First-principles data

[HSE06] SiO₂/Si₀.₅Ge₀.₅(001) strained to Si, Si dangling bond (backed by two Si and one Ge, a centre of the Pb family) near the interface, 0.9 Å into the Si0.5Ge0.5 from interface 1, total charge 0, reaction: Si-H + H2O → Si-OH + H2 (remark: one path at one site in one model; not checked against measurements): activation energy of the reverse reaction = 1.82 eV
[RPBE//r²SCAN+rVV10] Si(100)-(2×1), with one H on each dimer atom, etch step (*Si)SiBr3 → *SiBr + SiBr2(g) (SiBr2 leaving; once the site has reacted with 2 HBr), 1.18 nm² cell (remark: r2SCAN+rVV10 missed its lab check on barriers; may include the relief of strain in an etched pit; the saddle may be that of another motion): reverse activation barrier with respect to the adsorbed final state = 0.57 eV
[RPBE//r²SCAN+rVV10] (100) surface of Si₀.₅Ge₀.₅ in the 2×1 reconstruction with one Cl at each end of every dimer, etch step (*Si)SiCl3 + *Ge-Cl → *Si-*Ge + SiCl4(g), where the two that stay were already bonded before the step (SiCl4 leaving, with a neighbour's Cl; once the site has reacted with 2 HCl), Si site with initial bond lengths Si–Cl 2.04, 2.04, 2.04 Å and Si–Si 2.38 Å, 2.38 Å bond cleaved, 1.22 nm² cell (remark: r2SCAN+rVV10 missed its lab check on barriers; includes the strain of a crowded layer; may include the relief of strain in an etched pit; one random arrangement of the alloy): reverse activation barrier with respect to the adsorbed final state = 1.30 eV
[RPBE//r²SCAN+rVV10] amorphous SiO2 with 4.1 OH per nm², reaction O-H* + Zr(NMe2)4 → O-Zr(NMe2)3* + HNMe2 (first ligand exchange), 1.45 nm² cell (remark: r2SCAN+rVV10 missed its lab check on barriers; a higher saddle may lie on the way; a lower path may exist; one patch of a glass that a learned potential made; other bonds change too; the saddle covers only a later part of the step; the saddle covers only part of the step): reverse activation barrier Ea,r with respect to the adsorbed products = 0.16 eV